Simulation summary

[r²SCAN+U] Co3Sb4O6F6 [R3], at 300 K: phonon thermal conductivity = 1.4 W/m·K, kL (no isotope scattering) = 1.4 W/m·K, phonon thermal conductivity κph in grains of size 100 nm = 1.3 W/m·K, phonon thermal diffusivity = 0.57 mm²/s, constant-volume volumetric heat capacity ρc_v = 2.42 MJ/(m³ K), heat-capacity-weighted relative anharmonic linewidth (% of phonon frequency) = 3.9
[r²SCAN+U] BaCaVO(PO4)2 [P21/c], at 300 K: phonon thermal conductivity = 1.4 W/m·K, kL (no isotope scattering) = 1.4 W/m·K, phonon thermal conductivity κph in grains of size 100 nm = 1.2 W/m·K, phonon thermal diffusivity = 0.62 mm²/s, constant-volume volumetric heat capacity ρc_v = 2.17 MJ/(m³ K), heat-capacity-weighted relative anharmonic linewidth (% of phonon frequency) = 2.7